Computed values

Q: What does HSE06, on the structure from r2SCANh give for benitoite-type BaSnSi3O9?
A: The electronic permittivity in HSE06 is 2.68.

Task: estimate the G0W0@r2SCAN result for thiospinel CuIr2S4 (Fd-3m).
Answer: lifetime of electrons at 2 eV by G0W0 9.9 fs, inelastic mean free path of electrons at 2 eV by G0W0 4.0 nm, inelastic mean free path of electrons at 5 eV by G0W0 2.57 nm, lifetime of holes at 2 eV by G0W0 1.8 fs and inelastic mean free path of holes at 2 eV by G0W0 0.2 nm